* HfSiO<sub>4</sub> (I4<sub>1</sub>/amd), He interstitial migration, path: the lowest for long-range travel along one line, charge 0: r²SCAN (remark: not checked against measurements) migration barrier at a hydrostatic volume change of -1.5% 0.062 eV, migration barrier at a hydrostatic volume change of +1.5% 0.052 eV, migration barrier at -2% biaxial strain in the (001) plane 0.081 eV, migration barrier at +2% biaxial strain in the (001) plane 0.039 eV, migration barrier at -1% strain under uniaxial stress along [100] in the most favourable orientation 0.088 eV, migration barrier at +1% strain under uniaxial stress along [100] in the most favourable orientation 0.076 eV
* C-type Y<sub>2</sub>O<sub>3</sub>, O-vacancy-assisted migration of O-site S, path: the lowest for long-range travel, charge +2: r²SCAN (remark: a rival form or path lies close; not checked against measurements) migration barrier at a hydrostatic volume change of -1.5% 2.892 eV, migration barrier at a hydrostatic volume change of +1.5% 2.795 eV, migration barrier at -2% biaxial strain in the (001) plane in the most favourable orientation 3.013 eV, migration barrier at +2% biaxial strain in the (001) plane in the most favourable orientation 2.720 eV, migration barrier at -1% strain under uniaxial stress along [110] in the most favourable orientation 2.851 eV, migration barrier at +1% strain under uniaxial stress along [110] in the most favourable orientation 2.762 eV
* monoclinic ZrO<sub>2</sub> (P2<sub>1</sub>/c), O-vacancy-assisted migration of O-site F, path: the lowest for long-range travel within one plane, charge +1: r²SCAN (remark: a rival form or path lies close; not checked against measurements) migration barrier at a hydrostatic volume change of -1.5% 2.441 eV, migration barrier at a hydrostatic volume change of +1.5% 2.456 eV, migration barrier at -2% biaxial strain in the (001) plane 2.399 eV, migration barrier at +2% biaxial strain in the (001) plane 2.417 eV, migration barrier at -1% strain under uniaxial stress along [100] 2.450 eV, migration barrier at +1% strain under uniaxial stress along [100] 2.430 eV
* bixbyite In2O3 (Ia-3), Cr migration by the interstitial mechanism, path: the lowest for long-range travel, charge +3: r²SCAN (remark: depends on the cell's size; a rival form or path lies close; the supercell may bias an open shell's anisotropy; not checked against measurements) migration barrier at a hydrostatic volume change of -1.5% 1.743 eV, migration barrier at a hydrostatic volume change of +1.5% 1.577 eV, migration barrier at -2% biaxial strain in the (001) plane in the most favourable orientation 1.470 eV, migration barrier at +2% biaxial strain in the (001) plane in the most favourable orientation 1.139 eV, migration barrier at -1% strain under uniaxial stress along [110] in the most favourable orientation 1.544 eV, migration barrier at +1% strain under uniaxial stress along [110] in the most favourable orientation 1.555 eV
* zinc-blende ZnS (F-43m), Br migration by the interstitial mechanism, path: the lowest for long-range travel, charge +1: r²SCAN (remark: not checked against measurements) migration barrier at a hydrostatic volume change of -1.5% 0.837 eV, migration barrier at a hydrostatic volume change of +1.5% 0.860 eV, migration barrier at -2% biaxial strain in the (001) plane in the most favourable orientation 0.812 eV, migration barrier at +2% biaxial strain in the (001) plane in the most favourable orientation 0.876 eV, migration barrier at -1% strain under uniaxial stress along [110] in the most favourable orientation 0.869 eV, migration barrier at +1% strain under uniaxial stress along [110] in the most favourable orientation 0.876 eV
* anatase TiO<sub>2</sub>, Ar interstitial migration, path: the lowest for long-range travel, charge 0: r²SCAN (remark: a rival form or path lies close; not checked against measurements) migration barrier at a hydrostatic volume change of -1.5% 0.722 eV, migration barrier at -1% strain under uniaxial stress along [100] in the most favourable orientation 0.480 eV, migration barrier at +1% strain under uniaxial stress along [100] in the most favourable orientation 0.523 eV